DFT results

Calculations on N at the Σ5 (001) twist grain boundary in fcc Ir (most stable interstitial site, one solute atom per 0.74 nm²) with DFT-r2SCAN (remark: this method missed its lab check) yield an E_seg relative to an interstitial site in bulk Ir (negative if bound) of -0.86 eV.